We ran DFT (PBEsol) on the (101) face of Ga6 Sr1 in P4/nbm (film 7.2 angstroms in thickness) (remark: doubtful: the cells may differ in a second way, such as a distortion that only some of them made, so their differences needn't come from the stated change) and found that its WF is 3.81 eV.
We ran r2SCAN meta-GGA on the (110) face of Ag2 Ga1 Y8 in C2/m (film 9.8 angstroms in thickness) and found that its WF is 2.94 eV.
When the (110) face of Co1 Ru1 Sc2 in Fm-3m (film 6.6 angstroms in thickness) is calculated with HSE06 hybrid DFT, the WF is 4.12 eV.
When the (001) face of Pd1 Si1 Sr1 in P2_13 (film 9.7 angstroms in thickness) is calculated with vdW-DF, the WF is 2.86 eV.
When the (101) face of Br6 Tl2 W1 in I4/m (film 17.6 angstroms in thickness) is calculated with BEEF-vdW, the WF is 4.79 eV.
When the (110) face of In1 Pt2 Sc1 in P4/mmm (film 12.1 angstroms in thickness) is calculated with DFT-LDA, the WF is 4.29 eV.
We ran DFT (PBEsol) on the (101) surface of Hf2MnB2 in P4/mbm (7.3 Å film) and found that its WF is 3.69 eV.
When the (100) face of Ga2 Ni5 Sb1 in I4/mmm (film 5.6 angstroms in thickness) is calculated with r2SCAN meta-GGA, the WF is 4.64 eV.
We ran HSE12s on the (101) face of O1 Sc2 in I4_1/amd (film 11.9 angstroms in thickness) and found that its WF is 3.19 eV.
When the (100) face of Ge2 Pd2 Pt1 in Cmc2_1 (film 7.6 angstroms in thickness) is calculated with r2SCAN meta-GGA, the WF is 4.76 eV.
We ran vdW-DF-C09 on the (101) face of In2 Pd1 Sn4 Sr2 in I4/mmm (film 5.7 angstroms in thickness) and found that its WF is 2.89 eV.
We ran r2SCAN meta-GGA on the (10-10) face of C1 Mo1 W1 in P-3m1 (film 10.5 angstroms in thickness) and found that its WF is 3.83 eV.